DFT results

r²SCAN gives Cd substituting for Pd (site 1 of 3) in α-MgPd3 (space group I4/mmm) (4.17% Cd) a unit-cell parameter a of 3.974 Å, a c of 15.57 Å, a mean distance between the dopant and its 12 nearest neighbours of 2.825 Å and a volume change per atom of 1.035 %.
GGA-PBE gives In4GaAs2Bi3 (space group I-4m2) a unit-cell parameter a of 4.580 Å, a c of 32.72 Å, a ρ of 6.317 g/cc, an avg. NN distance r_NN of 2.788 Å and a smallest interatomic separation of 2.614 Å.
GGA-PBE predicts that YF₃ (space group Pm3̄m) has a unit-cell parameter a of 4.376 Å.
GGA-PBE gives CoWP (space group Pnma) a unit-cell parameter a of 5.786 Å, a b of 3.754 Å, a c of 6.747 Å, a ρ of 12.41 g/cc, an avg. NN distance r_NN of 2.251 Å and a smallest interatomic separation of 2.186 Å.
GGA-PBEsol gives In substituting for Sn (In_Sn) in Si₃Ge₂Sn (space group P3m1) (1 in 4) a unit-cell parameter a of 3.988 Å, a c of 10.00 Å, a mean distance between the dopant and its 4 nearest neighbours of 2.555 Å and a volume change per atom of -0.394 %.
PBE+D3(BJ) gives HfNbSnS₆ (space group P3m1) a unit-cell parameter a of 3.538 Å and a c of 17.28 Å.
r²SCAN gives In substituting for Sn (In_Sn) in KLiSnN₂ (space group P4̄m2) (16.7% In) a unit-cell parameter a of 3.725 Å, a c of 6.232 Å, a mean distance between the dopant and its 4 nearest neighbours of 2.167 Å and a volume change per atom of 0.918 %.
GGA-PBE gives C substituting for N (site 1 of 4) in Ga5AlN4P2 (space group Cm) (12.5% C) a unit-cell parameter a of 12.87 Å, a b of 3.331 Å, a c of 8.279 Å, a mean distance between the dopant and its 4 nearest neighbours of 2.012 Å and a volume change per atom of 0.020 %.
r²SCAN predicts that Al substituting for Si (Al_Si) (site 3 of 6) in WSi₃C₄ (space group P3m1) (5.56% Al) has a unit-cell parameter a of 3.105 Å, a c of 21.16 Å, a mean distance between the dopant and its 4 nearest neighbours of 1.992 Å and a volume change per atom of 0.725 %.
r²SCAN gives W substituting for Zr (W_Zr) in HfZr₂TiN₄ (space group P4/mmm) (25% W) a unit-cell parameter a of 4.463 Å, a c of 4.469 Å, a mean distance between the dopant and its 6 nearest neighbours of 2.231 Å and a volume change per atom of -2.310 %.
GGA-PBEsol predicts that Ga₂NAs (space group P3m1) has a unit-cell parameter a of 3.571 Å, a c of 6.025 Å, a ρ of 5.701 g/cc, an avg. NN distance r_NN of 2.090 Å and a smallest interatomic separation of 1.948 Å.
GGA-PBEsol predicts that Cu substituting for Ru (Cu_Ru) (site 2 of 2) in NbRu₃ (space group P4/mmm) (under -1.6% of biaxial strain in the (001) plane, 16.7% Cu) has a unit-cell parameter a of 3.788 Å, a c of 3.858 Å, a mean distance between the dopant and its 12 nearest neighbours of 2.695 Å and a volume change per atom of -1.620 %.
GGA-PBEsol predicts that Cr substituting for Fe (Cr_Fe) in FeNi₂ (space group I4/mmm) (1 in 9) (remark: doubtful) has a unit-cell parameter a of 2.461 Å, a c of 10.50 Å, a mean distance between the dopant and its 12 nearest neighbours of 2.460 Å and a volume change per atom of -0.361 %.
GGA-PBE gives TaB (space group Fm3̄m) a unit-cell parameter a of 4.600 Å, a ρ of 13.09 g/cc, an avg. NN distance r_NN of 2.300 Å and a smallest interatomic separation of 2.300 Å. In experiments on TaB (CrB type, Cmcm), the density is 14190 kg/m³.
PBE+D3(BJ) gives WMoSe3S (space group P3m1) a unit-cell parameter a of 3.246 Å, a c of 12.59 Å, a ρ of 7.935 g/cc, an avg. NN distance r_NN of 2.490 Å and a mean S–neighbor distance (3 nearest neighbors) of 2.413 Å.
r²SCAN predicts that NaSrIn3P4 (space group P-43m) has a unit-cell parameter a of 6.294 Å.
GGA-PBEsol predicts that NbMo₂ (space group P3̄m1) has a unit-cell parameter a of 3.030 Å, a c of 6.187 Å, a ρ of 9.614 g/cc, an avg. NN distance r_NN of 2.673 Å and a smallest interatomic separation of 2.640 Å.
r²SCAN predicts that Cu substituting for Zn in Li4Zn4As3P (space group P-43m) (1 in 8) has a unit-cell parameter a of 5.830 Å, a mean distance between the dopant and its 4 nearest neighbours of 2.496 Å and a volume change per atom of -1.347 %.
PBE+D3(BJ) predicts that As substituting for Se (As_Se) (site 1 of 2) in SnSSe (space group P3m1) (1 in 8) has a unit-cell parameter a of 3.727 Å, a c of 11.97 Å, a mean distance between the dopant and its 3 nearest neighbours of 2.722 Å and a volume change per atom of -0.391 %.
r²SCAN gives Cl substituting for O (site 3 of 10) in YScSiO5 (space group C2) (1 in 20) a unit-cell parameter a of 14.16 Å, a b of 6.638 Å, a c of 10.30 Å, an average nearest-neighbor distance at the doped site of 2.134 Å and a volume change per atom of 2.547 %.
GGA-PBE gives hcp Zr a unit-cell parameter a of 3.232 Å and a c of 5.171 Å. Measurements on Zr (P63/mmc) find a = 3.232, c = 5.148 Å (α).
GGA-PBE gives BiScO₃ (space group R3c) a unit-cell parameter a of 5.780 Å and a c of 14.62 Å.
GGA-PBEsol gives AgCuS (space group Pnma) a unit-cell parameter a of 7.892 Å, a b of 3.951 Å and a c of 6.534 Å.
rev-vdW-DF2 gives Sn substituting for Bi (Sn_Bi) (next to 6 S) in MnBi₂S₂Te₂ (space group R3m) (12.5% Sn) a unit-cell parameter a of 4.069 Å, a c of 39.55 Å, a mean distance between the dopant and its 6 nearest neighbours of 2.947 Å and a volume change per atom of -0.772 %.
r²SCAN gives Ge substituting for As (site 1 of 2) in Ga5PAs4 (space group Cm) (1 in 12) a unit-cell parameter a of 6.870 Å, a b of 19.91 Å, a c of 3.968 Å, a mean distance between the dopant and its 4 nearest neighbours of 2.415 Å and a volume change per atom of 0.073 %.
r²SCAN gives As substituting for Se (As_Se) in Na₂MgSe₂ (space group Ibam) (1 in 12) a unit-cell parameter a of 6.992 Å, a b of 11.51 Å, a c of 6.287 Å, a mean distance between the dopant and its 7 nearest neighbours of 2.967 Å and a volume change per atom of 0.387 %.
LDA gives In2AlSb3 (space group P3m1) a unit-cell parameter a of 4.479 Å and a c of 10.94 Å.
GGA-PBE gives a (101)-cut slab of NiFe (about 10 Å thick ({111} on the underlying cubic axes)) a unit-cell parameter a of 2.510 Å, a b of 4.374 Å, an avg. NN distance r_NN of 2.483 Å and a vertical distance between the top and bottom atoms of 8.193 Å.
GGA-PBE gives zinc blende ZnS a unit-cell parameter a of 5.436 Å, a ρ of 4.028 g/cc, an avg. NN distance r_NN of 2.354 Å and a mean S–neighbor distance (4 nearest neighbors) of 2.354 Å. Experiment gives it a = 5.41 Å (cubic, 300 K) and a density of 4 g/cm³ (sphalerite, specific gravity).
GGA-PBEsol gives In2GaP3 (space group P3m1) a unit-cell parameter a of 4.051 Å, a c of 9.953 Å, a ρ of 4.605 g/cc, an avg. NN distance r_NN of 2.446 Å and a smallest interatomic separation of 2.352 Å.
GGA-PBEsol predicts that monoclinic GaAlO₃ has a unit-cell parameter a of 12.03 Å, a b of 2.965 Å, a c of 5.732 Å, a ρ of 4.850 g/cc, an avg. NN distance r_NN of 1.848 Å and a lattice angle β of the conventional cell of 104.2 °.
GGA-PBEsol gives Ti substituting for Lu (Ti_Lu) in Lu₂CdS₄ (space group I4₁/amd) (1 in 8) a unit-cell parameter a of 7.695 Å, a c of 10.86 Å, a mean distance between the dopant and its 6 nearest neighbours of 2.492 Å and a volume change per atom of -2.153 %.